First-principles data

With HSE06 on r2SCAN geometries, we obtain for an O atom (bonded to 1 In and 2 Ga; 2.82 Å from the defect) at an O vacancy with one H 4.1 Å away (charge +1; as H on metal; the missing O was bonded to 3 Ga; the metals nearest to the vacant site are Ga at 2.2 Å, Ga at 2.6 Å, Ga at 2.9 Å, Ga at 3.1 Å and Ga at 3.1 Å) in amorphous indium-gallium oxide (1:5 In:Ga) (remark: such values missed their lab check; a learned potential made the glass) a ¹⁷O NMR quadrupolar coupling parameter C_Q of 5.62 MHz.